Calculated properties

## monoclinic HfNbNO<sub>3</sub> in P2<sub>1</sub>, (100) facet, film 14.9 angstroms in thickness
PET-OMat-S (machine-learned potential) results
surface formation energy: 1.2 J m⁻²

## TiSiO4 in Cmmm
SCAN results
CBM effective mass: 0.90 m₀